formula & case & theory & remark & lower limit of log10 of the uptake rate on Cl-terminated Si over that on SiO2 (150 °C) & lower limit of log10 of the uptake rate on Cl-terminated Si over that on SiO2 (250 °C) & lower limit of log10 of the uptake rate on Cl-terminated Si over that on SiO2 (350 °C) & upper limit of log10 of the uptake rate on Cl-terminated Si over that on SiO2 (150 °C) & upper limit of log10 of the uptake rate on Cl-terminated Si over that on SiO2 (250 °C) & upper limit of log10 of the uptake rate on Cl-terminated Si over that on SiO2 (350 °C) \\
\hline
Cl-terminated Si(100)-(2×1) (one Cl per dimer atom) vs. a-SiO$_2$ (4.1 OH/nm²) & initial uptake of HfCl4 with no inhibitor, partial pressure of the precursor: 10 Pa & transition-state theory on ωB97M-V//r2SCAN+rVV10 (no better than guessing on published processes) & r2SCAN+rVV10 missed its lab check on sticking probabilities; first steps on ideal surfaces, not a film's selectivity; one patch of a glass that a learned potential made; the limits are for a further step that takes 1 s or no time; the slab has a lower form; this approach missed its lab check on selectivity; uptake on Cl-terminated Si is rough & -36.5 & -32.6 & -29.9 & -27.3 & -23.0 & -20.0 \\